| Formula | Case | Method | Remark | Core-level Si 2p3/2 binding energy (from the vacuum level of the adsorbate-free surface, calibrated to one measured line) [eV] | Core-level Si 2p3/2 binding-energy shift (relative to the substrate's own line) [eV] |
|---|---|---|---|---|---|
| Si(100)-(2×1), with one H on each dimer atom | Si atom (in SiH3; bonded to 3 H, and to Si of the surface) of the adsorbed product of the step Si-H* + SiH3(NiPr2) → Si-SiH3* + HNiPr2, coverage 0.85 per nm² | PBEsol ΔSCF on r2SCAN+rVV10 geometries | its lab check passed, but had no case like this; the product may have lower forms | 104.79 | 0.80 |